Calculated properties

Compound  Symmetry  System  Method  Remark  Result
gas-phase ion-pair formation e⁻ + PhCOOH → C7H5O2⁺ (SMILES [O]C(=O)c1ccccc1) (rearranged) + H⁻ + e⁻  -  parent molecule: benzoic acid  r2SCAN-D4//ωB97X-D3(BJ)  not checked against measurements  thermochemical threshold energy at 0 K 11.27 eV
a Si dangling bond (backed by two N and one O) near the interface of Si4O5N2 on Si(001)  -  4.1 Å into the amorphous Si4O5N2 from interface 1, total charge 0, reaction: Si-H + H′2 → Si-H′ + HH′  r2SCAN+rVV10  one path at one site in one model; not checked against measurements  energy of the initial state relative to the neutral passivated site alone and H2 in the gas -0.04 eV; energy of the transition state relative to the neutral passivated site alone and H2 in the gas 1.88 eV; energy of the final state relative to the neutral passivated site alone and H2 in the gas -1.14 eV
adsorbate-free Co(0001) surface  -  ordered monolayer of the phosphonic acid C12H27O3P (R-PO(OH)2 → RPO3H* + ½ H2, R = dodecyl), packing density 4.76 molecules/nm², 1 per supercell  optB88-vdW on rev-vdW-DF2 geometries  not checked against measurements; noisy by about 0.05 eV  work function of the uncoated surface 5.24 eV
Ru(0001), with a full layer of H in fcc hollows  -  surface Ru atom (bonded to 2 H and 9 Ru, and to O of the adsorbate; level with the adsorbate-free surface's top heavy atom; one of 2 alike) beside intact adsorbed O3, coverage 0.99 per nm²  r2SCAN+rVV10  at best metastable, as a reacted form is lower; a bond of the surface opens  bond length Ru-H 1.89 Å; shortest bond length Ru-Ru 2.60 Å; longest bond length Ru-Ru 2.76 Å; bond length Ru-O (to the adsorbate) 2.33 Å
single ruthenium atom on free-standing monolayer 1H-MoS2 with O in place of both S atoms of one column  -  adsorption configuration, supercell of 81 atoms excluding the adatom  HSE06+rVV10 on r2SCAN+rVV10 geometries  -  highest filled level relative to the vacuum (on the atom's side) -5.35 eV; lowest empty level relative to the vacuum (on the atom's side) -4.11 eV
AlH(iPr-amd) adsorbed on Cu(111)  -  iPr-amd: N,N'-diisopropylacetamidinate  rev-vdW-DF2  -  net Bader charge on the adsorbate 0.61 e; work function change on adsorption (one adsorbate per 1.41 nm²) -1.35 eV; highest harmonic wavenumber of the adsorbate 3067 cm-1
α-SnO  P4/nmm  (H_i–V_Sn) defect complex, charge -1, atom: Sn with 4 O at 2.12 to 2.34 Å, 3.5 Å from the defect  r2SCAN ΔSCF  such values missed their lab check, which had only other elements  core-level Sn 3d binding-energy shift (relative to the perfect crystal) -0.43 eV; initial-state part of the Sn 3d shift (relative to the perfect crystal) -0.43 eV; final-state (screening) part of the Sn 3d shift (relative to the perfect crystal) 0.00 eV
polar Pca2₁ orthorhombic ZrO2  -  (111) film under -2% biaxial strain, lowest of the unconstrained polarization-reversal paths found, 32 f.u. reversed  r2SCAN+rVV10  -  volume per cation site (at the transition state) 33.31 Å³; calculated band gap (at the transition state) 4.52 eV
gaseous Mo(CO)5  -  name: pentacarbonylmolybdenum  ωB97M-V//ωB97X-D3(BJ)  -  Mo 4d share of the orbital emptied by vertical ionization 68 %; O 2p share of the orbital emptied by vertical ionization 19 %; C 2p share of the orbital emptied by vertical ionization 11 %; root-mean-square radius of the orbital emptied by vertical ionization 1.8 Å
CH2CH2OH(ads) on CO-precovered Rh(111) with a CO areal density of 9.9 × 10^14 cm⁻²  -  slab area 1.01 × 10⁻¹⁴ cm² per cell  rev-vdW-DF2  this method missed its lab check on clean surfaces  formation energy (against CH4(g), H2O(g) and H2(g)) 1.72 eV; change in adsorption energy from the clean surface (positive if weaker) 0.32 eV
a-SiC:H with 42 at.% H (modeled as Si40C44H60)  -  reaction Si-H + HCl → Si-Cl + H2 of one molecule with one Si-H bond, at the bond with the lowest TS energy found  PBE0-D3(BJ) on r2SCAN+rVV10 geometries  barely checked against measurements; the glass is a bond-switching model; probably about 0.2 eV too low, to judge by coupled cluster on molecules  activation barrier (from the molecule's lowest state beside the bond) 0.71 eV
reaction Ti(CH3)Cl3* + Si* → Ti(CH3)Cl2* + SiCl* on Si-terminated C49-TiSi2(021) (axes a < c < b)  -  -  rev-vdW-DF2  -  Ti-Cl distance in the transition state (breaking bond) 2.39 Å; Cl-Si distance in the transition state (forming bond) 2.32 Å; magnitude of the transition state's imaginary frequency (rigid slab) 23 cm-1; net Bader charge on the adsorbate in the transition state -0.22 e; zero-point correction to the forward barrier -0.03 eV
methyl-functionalized amorphous SiO2 (model of SiOCH) with 2.8 Si-CH3/nm² and 1.4 OH/nm²  -  reaction O-H* + RuCp2 → O-Ru(C5H5)* + CpH (RuCp2 = bis(cyclopentadienyl)ruthenium) at a full inhibitor layer of bis(dimethylamino)dimethylsilane (bound by SiMe2(NMe2)2 + H* → SiC4H12N* + C2H7N; 0.7 per nm²), 1.45 nm² of surface per supercell  optB88-vdW//r2SCAN+rVV10  not checked against measurements; one patch of a glass that a learned potential made; the slab may have a lower form  transition-state energy (relative to the separated reactants) 1.53 eV; activation barrier (from the adsorbed state) 2.35 eV; shift of the transition-state energy by the inhibitor (inhibited less uninhibited surface, each at its best site) 0.48 eV; reaction energy (from the separated reactants to the adsorbed products) 0.69 eV; reaction energy (from the separated reactants to the separated products) 2.26 eV
gas-phase dissociation SnH2(NH3)⁻ (in loosely held pieces) → SnH(NH3)⁻ (as loosely held pieces) + H  -  -  ωB97M-V//ωB97X-D3(BJ)  not checked against measurements  dissociation energy at 0 K 2.66 eV
wurtzite ZnO  -  P_O  HSE06  this charge state isn't settled  distance from the P atom to its nearest neighbour, O (charge +1) 1.74 Å; displacement of the P atom from the lattice site (charge +1) 1.24 Å; distance from the P atom to its nearest neighbour, Zn (charge 0) 2.23 Å; displacement of the P atom from the lattice site (charge 0) 0.07 Å; distance from the P atom to its nearest neighbour, Zn (charge -1) 2.19 Å; displacement of the P atom from the lattice site (charge -1) 0.04 Å
Cu3Sn  P63/mmc  r2SCAN structure  PBEsol + Boltzmann transport with a constant mean free path  the same calculation in r2SCAN missed its lab check  ordinary weak-field Hall coefficient at 295 K (negative if electron-like) (field along a) 1.42 ×10⁻¹⁰ m³/C; ordinary weak-field Hall coefficient at 295 K (negative if electron-like) (field along c) 1.87 ×10⁻¹⁰ m³/C; ordinary weak-field Hall coefficient at 295 K (negative if electron-like) (averaged over directions) 1.57 ×10⁻¹⁰ m³/C
fragmentation of adsorbed CH2CNCH2 into CH2CN and CH2 adspecies on Si-terminated NiSi2(111)  -  -  r2SCAN+rVV10//rev-vdW-DF2  not checked against measurements  reaction energy (each species adsorbed separately) 0.08 eV
InGaZnO4:Lu (R3m, 25% substitution on the In site, [Lu] = 3.1×10²¹ cm⁻³)  -  Ga and Zn ordered into separate layers, periodic impurities in the neutral charge state, lattice vectors from r2SCAN before doping, SOC off  LAK on r2SCAN geometries  not checked against measurements  dopant scattering potential for electrons (rms matrix element times cell volume, between states 1.12 Å⁻¹ apart and 2.69 eV from the band edge) 11 eV Å³
Al/Ir-terminated IrAl(110): Al(CH2CHCH2)(N(CH3)2)* -> Al(CH2CHCH2)* + N(CH3)2*  -  -  optB88-vdW//rev-vdW-DF2  the same calculation in rev-vdW-DF2 missed its lab check  activation barrier from the adsorbed reactant 1.04 eV
aqueous complex formation ([Pt(H2O)4]^2+ + C2O4^2- = [Pt(C2O4)(H2O)2] + 2 H2O)  -  ligand, in any protonation state: oxalate  LC-ωPBE-D3(BJ)/SMD//B3LYP-D4 with no outer waters  the same calculation in ωB97M-V/SMD missed its lab check; the method's mean absolute error on like measurements is 8.8 log units  log10 of the binding constant at 25 °C 24.4
InGaZnO4 in a low-density amorphous state at 5.24 g/cm³  -  O atom (bonded to 1 In, 1 Ga and 1 Zn at 1.81 to 2.14 Å), quenched structure 7, no defects  r2SCAN with semicore states  such values missed their lab check; a learned potential made the glass  quadrupole coupling C_Q of ¹⁷O 3.58 MHz
In-Ga-Zn oxide (amorphous, 4:2:3 metal atomic ratio)  -  O atom (neighbours Ga at 1.89 Å (which has 4 O), Zn at 1.97 Å (4 O), In at 2.13 Å (5 O), In at 2.21 Å (5 O); 2.91 Å from the defect) at an O vacancy (charge +2; the missing O was bonded to 1 In, 1 Ga and 2 Zn; nearest metals Zn at 2.1 Å, In at 2.5 Å, Ga at 2.6 Å, Zn at 2.7 Å and Zn at 3.5 Å)  HSE06 ΔSCF on r2SCAN geometries  not checked against measurements; a learned potential made the glass; includes a lasting rearrangement of the glass; without the cell's charged background, about 0.2 eV higher per unit of positive charge  core-level O 1s binding-energy shift (relative to its element's mean in the defect-free film) 1.43 eV
α-Al2O3  R-3c  interstitial Co, net spin 0 μB at charge -1 and 1 μB at charge -2  DD-r2SCAN  a lower electronic state was found; the carrier changes its orbital on the way; one vibration describes it poorly; from an extrapolated curve; such barriers missed their lab check, and real ones can be far lower  classical capture barrier from the configuration-coordinate curves (electron capture at charge -1) 0.54 eV; Marcus capture barrier (electron capture at charge -1) 0.25 eV; Marcus capture barrier (hole capture at charge -2) 2.15 eV
Si dangling bond back-bonded to two O atoms and one Si atom near the SiO2/Si0.75Ge0.25(110) interface (Si0.75Ge0.25 strained to Si)  -  1.4 Å into the amorphous SiO2 from interface 1, total charge 0, reaction: Si• + H2O → Si-OH + H  r2SCAN + transition-state theory with a kT/h prefactor  one path at one site in one model; the released atom ends up bonded, not free; an end point may not be fully relaxed; more than one step, with one saddle converged; not checked against measurements  log10 of the zero-point-corrected reverse rate per second (at 125 °C) 0.1; log10 of the zero-point-corrected reverse rate per second (at 400 °C) 5.5
one Mg atom on free-standing monolayer h-BN with a four-atom hole (one B and its three neighbours)  -  where it lands  r2SCAN+rVV10  -  Bader charge of Mg 0.23 e; Hirshfeld moment of Mg 0.00 μB; net spin moment 0 μB; shortest Mg-B distance 3.02 Å
hexagonal PtMg3  P6_3/mmc  after r2SCAN structural relaxation  r2SCAN + spin-orbit coupling  -  mean Fermi velocity 7.52 ×10⁵ m/s
aqueous cleavage of the Si-O bond of Si(CH3)(OH)2-OSiH3 (a cluster model of a low-k organosilicate) by HO2⁻ (keeping its O-O bond)  -  3 extra explicit H2O, [etchant] = 1 M, associative pathway  LC-ωPBE-D3(BJ)/SMD//B3LYP-D4  this method missed its lab check; the change with temperature is unreliable  log10 of the Eyring rate per bond in s⁻¹ (80 °C, 1 mol/L of etchant) 2.8
an extra Ir atom in hydrogenated amorphous silicon nitride (SiN:H) with 20% H  -  charge 0, mean over cells  HSE06 on r2SCAN geometries  not checked against measurements; the glass is a bond-switching model; may be too low, as a lower state was found  barrier to migrate 10 Å from its lowest site 3.56 eV
free pair of neutral strontium and hafnium atoms  -  ΔE = E_pair − ΣE_atom, lowest electronic state identified  scalar-relativistic r2SCAN  not checked against measurements  interaction energy (0.35 Å apart) 9277.3 eV; interaction energy (0.4 Å apart) 6349.1 eV; interaction energy (0.45 Å apart) 4478.1 eV; interaction energy (0.5 Å apart) 3200.7 eV; interaction energy (0.6 Å apart) 1671.7 eV; interaction energy (0.7 Å apart) 942.6 eV
gaseous GeMe3Br  -  name: bromotrimethylgermane  binary-encounter-Bethe (BEB) theory on Hartree-Fock orbitals with an ωB97M-V threshold  not checked against measurements  total electron-impact ionization cross section at 70 eV 16.3 Å²; total electron-impact ionization cross section at 100 eV 15.5 Å²; total electron-impact ionization cross section at 200 eV 11.8 Å²; total electron-impact ionization cross section at 500 eV 6.72 Å²; total electron-impact ionization cross section at 1000 eV 4.02 Å²
the reaction cyclo[C(CH3)CH2CH2CHCH]* → MeCpH* + H* on Sc/Si-terminated ScSi(010) (axes c < a < b)  -  MeCpH: 1-methylcyclopentadiene  harmonic transition-state theory on rev-vdW-DF2  this method missed its lab check on barriers; the program warned about an electronic state; the barrier may be too low, as DFT didn't follow the whole path  log10 of the forward rate constant in s⁻¹ (200 °C) 5.9; log10 of the forward rate constant in s⁻¹ (300 °C) 7.1; log10 of the forward rate constant in s⁻¹ (400 °C) 7.9
monoclinic AlCu  C2/m  Ni_Cu, Cu sublattice 4i, first neighbor Al, first-neighbor distance 2.49 Å, cell choice β = 125°  LAK + defect scattering theory  not checked against measurements  residual resistivity in the dilute limit (averaged over directions) 1.14 μΩ cm per at.%